Simulation summary

Within r2SCAN meta-GGA, a (100)-oriented Hf<sub>2</sub>TaNbGe<sub>2</sub> surface in No. 71 (d<sub>slab</sub> = 5.7 Å) is found to have an electronic density of states near the Fermi level (within about 0.2 eV) of 1.011 states/eV per atom.